When NiInSn (space group F-43m) is calculated with PBEsol, the K_0 is 94 GPa.
When TaTi7Si8 (space group Pmmm, no. 47) is calculated with PET-OMAD-S (machine-learned potential), the K_0 is 136 GPa.